Computed values

monoclinic B2 O5 V2 (space group P21/c)
functional: r2SCAN+DMFT at 600 K, paramagnetic
largest instantaneous local moment along one axis by DMFT: 3.01 μB
paramagnet's largest lasting local moment along one axis by DMFT: 2.95 μB
gap of the paramagnet by DMFT: 3.9 eV

cubic Fe3 Sc2 Si3 (space group Im-3m)
functional: r2SCAN
formation energy: -0.37 eV/atom

tetragonal Ag1 N2 P1 (space group I-42d)
functional: HSE06
net magnetic moment: 0.00 μB/atom

cubic Ge1 Mn2 Mo1 (space group Fm-3m), double counting: fixed, bands: r2scan, kelvin: 600
functional: r2SCAN+DMFT at 600 K with a fixed double counting
magnetic ions' share of the states at the poorer edge of the gap by DMFT, taken as 0 if there is no gap or a wide band sets it: 0.00 %

monoclinic Cr5 La5 O14 (space group C2/c)
functional: HSE06
net magnetic moment: 0.00 μB/atom

orthorhombic F6 Hg1 Pb2 (space group Cmce), (131)-oriented surface
functional: r2SCAN
ionization energy: 7.57 eV

rhombohedral Co3 Ru1 Sc2 (space group R-3m), nonmagnetic calculation
functional: r2SCAN
bulk modulus: 183 GPa

monoclinic Ca1 Fe1 Mg1 Te3 (space group Pm)
functional: r2SCAN
net magnetic moment: 0.00 μB/atom

Mo3MnFe2NH2 (space group Fd-3m)
functional: r2SCAN
formation energy: -0.04 eV/atom

monoclinic Au1 In1 Mg1 Se2 (space group P21/m)
functional: r2SCAN+rVV10
volume: 22.4 Å³/atom

hexagonal Be1 N2 W1 (space group P63mc)
functional: r2SCAN
density: 10.35 g/cm³
energy above competing phases: -92 meV/atom
cohesive energy: 6.25 eV/atom

CrZn3P4 (space group P21/c)
functional: r2SCAN+rVV10
formation energy: -0.28 eV/atom

monoclinic Au2 Mo1 S6 Sn1 (space group Pm)
functional: r2SCAN+rVV10
net magnetic moment: 0.00 μB/atom

δ-Ni2Al3
functional: PBEsol
density: 4.88 g/cm³
states at Fermi level: 0.26 per eV per atom
measured: density = 4.9 g/cm³

hexagonal Mn1 Ru3 (space group P63/mmc), double counting: fixed, bands: pbesol, kelvin: 300
functional: PBEsol+DMFT at 300 K with a fixed double counting
magnetic ions' share of the states at the poorer edge of the gap by DMFT, taken as 0 if there is no gap or a wide band sets it: 0.00 %

Ti7Nb2Mn12AlSn2 (space group P-3m1)
functional: r2SCAN
remark: the magnetic order is undecided
largest atomic moment: 3.15 μB
magnetisation: 0.42 T
size of the spin polarisation at Fermi level: 21 %